{"compound": "PbSb2O6", "space_group": "P-31m", "system": "(11-20) surface, 5.4 Å film", "method": "PBE", "ionisation energy [eV]": 6.90}
{"compound": "ZrSb", "system": "(001) film, about 8 Å thick, with As for the outermost Sb", "method": "PBEsol", "⟨d_NN⟩ [angstrom]": 2.805, "separation of the outermost nuclei along the surface normal [angstrom]": 6.584, "shortest interatomic distance between a substituted site and the remainder of the film [angstrom]": 2.719}
{"compound": "ordered TiGe0.5Si1.5", "space_group": "C2, monoclinic", "system": "(100) face, thickness t = 6.3 Å", "method": "PBEsol", "⟨d_NN⟩ [angstrom]": 2.538, "film thickness measured between the outermost atomic centers [angstrom]": 4.427, "closest atom–atom distance [angstrom]": 2.504}
{"compound": "TaNb2C3", "space_group": "Immm", "system": "(001) surface, 14.3 Å film", "method": "PBE", "WF [eV]": 3.83}
{"compound": "LiMnAsO4", "space_group": "I-4, tetragonal", "system": "(100) face, thickness t = 12.4 Å", "method": "PBE", "calculated E_gap [eV]": 1.47}
{"compound": "B1 YN", "system": "(001) face, thickness t = 22.1 Å", "method": "PBE", "ionisation energy [eV]": 3.24}
{"compound": "BeHg2Zn", "space_group": "P21, monoclinic", "system": "(001) face, thickness t = 6.3 Å", "method": "PW91", "DOS near E_F (about ±0.2 eV) [states/eV per atom]": 0.467}
{"compound": "MgZn2S2Se", "space_group": "I-4m2, tetragonal", "system": "(100) face, thickness t = 4.0 Å", "method": "HSE06@PBE", "ionisation energy [eV]": 6.69}
{"compound": "ordered Ta0.5Nb0.5C", "space_group": "P-6m2, hexagonal", "system": "neutral carbon vacancy defect (next to 6 Nb), periodic cell with 32 atoms", "method": "PBE", "DOS near E_F (about ±0.4 eV) [states/eV per atom]": 0.269}
{"compound": "WC-type MoN", "space_group": "P-6m2, hexagonal", "method": "PBE", "a-axis lattice constant [angstrom]": 2.870, "unit cell dimension c [angstrom]": 2.848, "density ρ [g/cc]": 8.985, "⟨d_NN⟩ [angstrom]": 2.185, "closest atom–atom distance [angstrom]": 2.185, "expt.": "a = 2.86, c = 2.804 Å (WC type); MoN (hexagonal): density = 9.18 g/cm³ (theoretical density)"}
{"compound": "Ta2AsPO10", "space_group": "C2, monoclinic", "method": "PBEsol", "mixing energy relative to TaPO5 and TaAsO5 in the C2/c structure [meV/atom]": 4.648}
{"compound": "CoPd", "space_group": "Fd-3m, cubic", "system": "(001) face, thickness t = 3.8 Å", "method": "MEAM (force field)", "specific surface energy [J m-2]": 1.94}